Calculations on a neutral platinum antisite on the germanium site (PtGe) in ordered Pt2Ge0.5Si0.5 in P4/mmm (24-atom cell) with BEEF-vdW yield a density of states N(E) averaged over approximately E_F ± 0.4 eV of 0.406 states/eV per atom. With r²SCAN, we obtain for ordered Mg0.5Hg0.5PbSSe in P2/m a shear modulus (VRH average) of 22.64 GPa, a modulus of elasticity (Hill average) of 59.58 GPa, a highest zone-center phonon frequency of the computed cell of 212.5 cm^-1, a Poisson's ratio (Voigt–Reuss–Hill average) of 0.316, a longitudinal sound speed in the polycrystalline material of 3.404 km s⁻¹ and a S-wave velocity of the polycrystalline material of 1.766 km s⁻¹. With r2SCAN+rVV10, we obtain for a neutral copper interstitial (Cu_i) in Ag2MnGeS4 in I-4 (32-atom cell) (remark: doubtful) a M_tot per cell of 0.333 μ_B and a largest single-site spin moment (m_max) of 4.234 μ_B. Calculations on ordered In0.8Ga0.2Te in Immm with r²SCAN yield an a of 4.330 Å, a cell parameter along the b axis of 6.218 Å, a c-axis lattice parameter of 21.80 Å, a density of 6.605 g/cc, a mean distance to the closest neighbouring atom of 3.058 Å and a shortest interatomic distance d_min of 3.029 Å. With HSE, we obtain for the (001) surface plane of Y2GaTe in Cmcm (4.1 Å film) a density of states N(E) averaged over approximately E_F ± 0.2 eV of 0.470 states/eV per atom. Calculations on the (010) surface plane of Au2Ag7Ga2 in C2/m (4.0 Å film) with vdW-DF-C09 (remark: doubtful) yield a density of states N(E) averaged over approximately E_F ± 0.2 eV of 0.365 states/eV per atom. Calculations on an indium dopant on a mercury site (InHg) in ordered Cd0.25Hg0.25Zn0.5Se in Pmm2 (1 in 4) with PBEsol+D3(BJ) yield a calculated widest DOS gap near the Fermi level E_F of 0.227 eV and a calculated electronic gap between occupied and empty levels of 0.000 eV. Calculations on a neutral Kr interstitial in MgCd4SeTe4 in Cm (30-atom cell, from the pure elements) with PET-OMAD-S (machine-learned potential) yield a defect formation enthalpy ΔH_f of 2.53 eV. With r²SCAN, we obtain for the (110) surface of CsIF in I4/mmm (6.2 Å film) a CBM depth below vacuum of 2.88 eV. Calculations on Nb substituting for Rh in WRh3 in P63/mmc (1 in 18) with HSE yield a density of states N(E) averaged over approximately E_F ± 0.4 eV of 0.525 states/eV per atom. Calculations on SrCuBi in P4/nmm with WC yield a density of states N(E) averaged over approximately E_F ± 0.4 eV of 0.145 states/eV per atom. With HSE, we obtain for Mg2CrAl3S8 in R-3m a calculated widest DOS gap near the Fermi level E_F of 2.603 eV, a calculated electronic gap between occupied and empty levels of 2.603 eV and a largest single-site spin moment (m_max) of 3.030 μ_B. Calculations on a film, in (111) orientation, of Ir3Rh (about 9 Å thick, with Zr for the outermost Rh) with PBEsol+DMFT yield a calculated band gap E_g of 0.00 eV. Calculations on a sheet of SnPS3 in R-3 (1 layer) with rev-vdW-DF2 yield an orientationally averaged effective hole mass (harmonic average) of 0.475 m_e. With MS1, we obtain for Ir3SeSTe4 in Cm (remark: doubtful: it includes the strain energy of another functional's geometry) a formation energy referenced to the C2/m phases of Ir3Se2Te4 and Ir3S2Te4 of 0.866 meV per atom. With HSE, we obtain for Pb6Se2SBr6 in C2/m (remark: doubtful: it includes the strain energy of another functional's geometry) a formation energy referenced to the R-3m phases of Pb2SeBr2 and Pb2SBr2 of 1.597 meV per atom. With HSE, we obtain for the (100) surface plane of ScPd5Ag2 in I4/mmm (4.0 Å film) a work function φ of 4.41 eV. Calculations on PtZnIn in F-43m with PET-OMAD-S (machine-learned potential) yield an atomic volume of 19.4 A^3/atom. Calculations on CaAgTeCl in C2/m with r2SCAN+D3(BJ) yield an atomic volume of 26.1 A^3/atom. With HISS, we obtain for ordered NbAs0.25P0.75 in Cm a density of states N(E) averaged over approximately E_F ± 0.4 eV of 0.130 states/eV per atom. With rVV10, we obtain for a neutral S-on-Mo antisite (site 2 of 3) in Mo2STe3 in P-6m2 (36-atom cell, from the pure elements) a defect formation enthalpy ΔH_f of 3.26 eV. With PET-MAD-S 1.6 (machine-learned potential), we obtain for Ag2ZnAsS4 in I-4 a formation energy per atom of -0.29 eV atom⁻¹. Calculations on the (10-10) surface plane of V2GaC in P63/mmc (10.0 Å film) with HSE (remark: doubtful: it includes the strain energy of another functional's geometry) yield an E_surf of 3.19 J/m^2. With HSE, we obtain for the (100) surface plane of TiCoGe in Pnma (6.1 Å film) (remark: doubtful: it includes the strain energy of another functional's geometry) an E_surf of 2.27 J/m^2.